DFT results

Ti3Zn2N [P4132], (001) surface, 6.8 Å film | HSE06 hybrid DFT (remark: doubtful: it includes the strain energy of another functional's geometry) | γ_surf: 2.16 J m-2